Simulation summary

CeNi9In2 (space group P4/mbm) | r²SCAN | bulk elastic modulus 157 GPa